Computed values

We ran ωB97X-D3(BJ) on the gas-phase ligand exchange Ir(Me-amd)(CO)2 + BH3 → IrH(CO)2 + BH2N(C(CH3)(NCH3))(CH3) (Me-amd: N,N'-dimethylacetamidinate) and found that its entropy of reaction at 298 K and 1 bar is 38.2 J/(mol K) and its zero-point energy correction to the reaction enthalpy is 7.2 kJ/mol.
We ran ωB97X-D3(BJ) on gas-phase protolytic ligand exchange between NbCl5 and (CH3)3CNH2 forming Nb((CH3)3CNH)Cl4 and HCl and found that its entropy of reaction at 298 K and 1 bar is -15.6 J/(mol K) and its zero-point energy correction to the reaction enthalpy is -13.1 kJ/mol.
We ran ωB97X-D3(BJ) on the gas-phase oxidative addition Rh(C2H4)Cp + Si2H6 → Rh(C2H4)(SiH3)2Cp and found that its entropy of reaction at 298 K and 1 bar is -177.7 J/(mol K) and its zero-point energy correction to the reaction enthalpy is 14.6 kJ/mol.
We ran ωB97X-D3(BJ) on the ligand redistribution Rh(CH2CHCH2)3(g) + AlI3(g) → Rh(CH2CHCH2)2I(g) + Al(CH2CHCH2)I2(g) and found that its entropy of reaction at 298 K and 1 bar is 37.6 J/(mol K) and its zero-point energy correction to the reaction enthalpy is -3.2 kJ/mol.
We ran ωB97X-D3(BJ) on the homogeneous gas-phase silylation step MoO2Cl2 + SiH2Cl2 → MoO2(SiHCl2)Cl + HCl (remark: a species has a lower, rearranged form) and found that its entropy of reaction at 298 K and 1 bar is -9.6 J/(mol K) and its zero-point energy correction to the reaction enthalpy is -6.6 kJ/mol.
When the homogeneous gas reaction in which PtCl2(CO) oxidatively adds CH3OH to afford PtH(CH3O)Cl2(CO) is calculated with ωB97X-D3(BJ), the entropy of reaction at 298 K and 1 bar is -165.0 J/(mol K) and the zero-point energy correction to the reaction enthalpy is -1.2 kJ/mol.
When the gas-phase reaction Hf(MeCp)2(CH3)2 + Si(OH)(NH2)3 → Hf(OSi(NH2)3)(MeCp)(CH3)2 + MeCpH (second reactant: a molecular model of a silanol on nitride; surface modeled: silicon nitride; MeCpH: 1-methylcyclopentadiene) is calculated with ωB97X-D3(BJ), the entropy of reaction at 298 K and 1 bar is 34.0 J/(mol K) and the zero-point energy correction to the reaction enthalpy is -8.3 kJ/mol.
We ran ωB97X-D3(BJ) on the gas-phase reaction WO2Cl2 + HCOOH → WO2(HCOO)Cl + HCl and found that its entropy of reaction at 298 K and 1 bar is -26.5 J/(mol K) and its zero-point energy correction to the reaction enthalpy is -10.7 kJ/mol.